ordered Sr0.75Ca0.25O (space group No. 221) by rigid-ion Morse (force field) => E_mix (ref. SrO and CaO, both Fm-3m) 39.70 meV per atom